{"compound": "antifluorite Rb2O", "method": "HSE06", "calculated bandgap [eV]": 2.78}
{"compound": "O20 Th7 Zr3", "space_group": "P-1", "system": "(01-1) slab", "method": "r²SCAN", "surface formation energy [J/m^2]": 1.03}